First-principles data

rev-vdW-DF2 predicts that the band of the bend of OH bonded to Si (the 2nd highest in wavenumber of 3 such; one mode per cell) at the reacting site after the step O-H* + RuCpEt(CO)2 → O-Ru(C5H5)(CO)2* + C2H6 on α-cristobalite SiO2(101) with 4.9 single silanols per nm² (1.6 nm² cell) (remark: not checked against measurements; the product may have lower forms) has an infrared intensity (per cell, field normal to the surface) of 5.2 km/mol.